DFT results

HSE03 gives Sr3Si5 in P31m, no. 157 a near-Fermi-level density of states (DOS, window half-width ≈ 0.4 eV) of 0.256 states/eV per atom. DFT-LDA gives the GaAlAs2(100) surface in Imm2, no. 44 (slab thickness = 9.3 Å) (remark: doubtful: it includes the strain energy of another functional's geometry) a surface energy σ of 0.7 J m-2. r2SCAN meta-GGA predicts that neutral interstitial selenium (Se_i) in Sc4CSe3 in Cmmm, no. 65 (periodic cell with 32 atoms) has a near-Fermi-level density of states (DOS, window half-width ≈ 0.4 eV) of 0.336 states/eV per atom. r2SCAN meta-GGA predicts that molybdenum at the iron position (MoFe) (site 4 of 5) in Fe7Pt3Ni2 in P2/m, no. 10 (1/14 substitution) (remark: doubtful: it includes the strain energy of another functional's geometry) has an energy of substitution of 0.6 eV. PBEsol+DMFT gives the B2 zirconium cobalt(110) surface in Pm-3m, no. 221 (slab thickness = 11.1 Å) (remark: not the ground state) a largest screened d-shell local moment in the paramagnetic phase of 0.481 μB, a largest instantaneous d-shell magnetic moment of 1.523 μB and a quasiparticle mass renormalisation of 1.542. r2SCAN meta-GGA gives a neutral germanium vacancy defect (VGe) in SrRh2SiGe in I4mm, no. 107 (25-atom simulation cell, with respect to the elemental phases) an E_form of 2.7 eV. PET-OMat-S+D3(BJ) (machine-learned potential) predicts that Al2Se3 in Cmc21 has an enthalpy of formation of -0.8 eV atom⁻¹. Measurements on Al2Se3 (phase not stated) find a formation enthalpy of -129 kcal/mol (298 K). HSE06 hybrid DFT gives a neutral Al vacancy in LaZnAl in Pnma (24-atom cell) a near-Fermi-level density of states (DOS, window half-width ≈ 0.4 eV) of 0.475 states/eV per atom.